{"compound": "4-atom In cluster on H-covered Si(100)-(2×1), each dimer atom bearing one H", "system": "putative global minimum, unreacted with the surface", "method": "HSE06+D3(BJ)//r²SCAN+rVV10", "remark": "the same calculation in r2SCAN+rVV10 missed its lab check; rests on an intact structure that is metastable against reacting with the surface; the program warned about an electronic state; the flat form isn't level", "cluster binding energy per atom vs. separated adatoms on the surface (positive = bound) [eV]": 0.34, "per-atom atomization energy of the supported cluster, to free atoms and the bare surface [eV]": 1.67, "energy required to break up into separate 2- and 2-atom clusters on the surface [eV]": 0.83}